First-principles data

Q: What does r²SCAN give for intermetallic ZrCu4Sn [F-43m]?
A: The E_form is -0.1 eV atom⁻¹.

Measurements on ZnTiO3 (R-3) find a formation enthalpy of -309.1 kcal/mol (298 K).
Q: What does HSE06 give for ZnTiO3 [P-1]?
A: The E_form is -2.5 eV atom⁻¹.

Q: What does r2SCAN+SOC give for Ta2Nb2Pt [Cm] (remark: doubtful: it includes the strain energy of another functional's geometry)?
A: The E_form is -0.2 eV atom⁻¹.

Q: What does HSE06 give for Al6AsBP6 [R3m]?
A: The E_form is -0.5 eV atom⁻¹.

Q: What does r2SCAN+D4 give for As3GaIn3P [R3m] (remark: doubtful: it includes the strain energy of another functional's geometry)?
A: The E_form is -0.3 eV atom⁻¹.

Q: What does revTPSS give for Cd5S3Te2 [I-4m2] (remark: doubtful: it includes the strain energy of another functional's geometry)?
A: The E_form is -0.5 eV atom⁻¹.

Q: What does PBEsol+D3(BJ) give for CdPSeS2 [C2/m]?
A: The E_form is -0.4 eV atom⁻¹.

Task: estimate the PBEsol result for InLaSSe [Pm].
Answer: E_form -1.4 eV atom⁻¹

Task: estimate the PET-MAD-S 1.6 (machine-learned potential) result for Hf4GeSi [I422].
Answer: E_form -0.7 eV atom⁻¹

Q: What does MACE-MPA-0 (machine-learned potential) give for CN3VW3 [Amm2]?
A: The E_form is -0.3 eV atom⁻¹.

Task: estimate the vdW-DF-cx result for the cesium lithium cadmium oxide CsLiCdO2 [P3m1].
Answer: E_form -1.5 eV atom⁻¹

Task: estimate the RPA@r2SCAN result for the cadmium thallium fluoride CdTlF6 [R-3].
Answer: E_form -1.6 eV atom⁻¹

Task: estimate the PET-OMAD-S (machine-learned potential) result for ZrTiGe2Si2 [C2].
Answer: E_form -0.6 eV atom⁻¹

Q: What does PET-MAD-S 1.6 (machine-learned potential) give for the titanium niobium gallium carbide TiNbGaC [P6_3mc]?
A: The E_form is -0.8 eV atom⁻¹.

Task: estimate the r2SCAN+D3(BJ) result for NbW3Se7Te [P3m1].
Answer: E_form -0.6 eV atom⁻¹

Q: What does rVV10 give for MoS3TaTe [P3m1]?
A: The E_form is -0.8 eV atom⁻¹.

Task: estimate the PET-OMat-S (machine-learned potential) result for intermetallic YPtPdIn [F-43m].
Answer: E_form -0.9 eV atom⁻¹

Task: estimate the HSE06 result for intermetallic FePt2Zn [P4/mmm].
Answer: E_form -0.6 eV atom⁻¹

Task: estimate the AM05 result for the yttrium indium phosphide Y2InP [R-3m] (remark: doubtful: it includes the strain energy of another functional's geometry).
Answer: E_form -1.0 eV atom⁻¹

Q: What does PBEsol give for the silver silicide Ag4Si [Im-3m]?
A: The E_form is 0.2 eV atom⁻¹.

Q: What does HSE06 give for BiFeO6PbSr [F-43m] (remark: not the ground state; doubtful)?
A: The E_form is -1.5 eV atom⁻¹.

Task: estimate the r²SCAN result for RbLiTeBr6 [P312].
Answer: E_form -1.2 eV atom⁻¹

Q: What does PBEsol give for Mg4O8SiTi [F-43m]?
A: The E_form is -2.9 eV atom⁻¹.

Q: What does r²SCAN give for Al2As3GaInSb [Cm]?
A: The E_form is -0.4 eV atom⁻¹.